Simulation summary

| crystal | case | theory | remark | result |
|---|---|---|---|---|
| clean NiSi(010) (Pnma setting, b the shortest axis) | surface Ni atom (bonded to 4 Si; level with the surface's top heavy atom; one of 4 alike) | PBEsol ΔSCF on r2SCAN+rVV10 geometries | its lab check passed, but had no case like this; the thin slab distorts; the surface is metastable, as it has a lower form; its calibration, in a metal, may not carry over | core-level Ni 2p3/2 binding energy (from the Fermi level, calibrated to one measured line) 852.86 eV |
| clean NiAl(110) | surface Ni atom (bonded to 6 Al and 4 Ni, and to Sn of the adsorbate; 0.1 Å below the adsorbate-free surface's top heavy atom) beside intact adsorbed Sn(NMe2)4, at a coverage of 1.08/nm² | RPBE ΔSCF on r2SCAN+rVV10 geometries | its lab check passed, but had no case like this; partly dissociated, with a bond stretched by over 18% | core-level Ni 2p3/2 binding energy (from the Fermi level, calibrated to one measured line) 852.96 eV; core-level Ni 2p3/2 binding-energy shift (relative to the substrate's own line) 0.09 eV |